Calculated properties

According to DFT-PBE, LaNiGeH [Cc, monoclinic] (element: H) has an energy above rivals once emptied of H of -40 meV per atom.
According to DFT (r2SCAN), SrPd3H [P4mm] (element: H) has an energy above rivals once emptied of H of 169 meV per atom.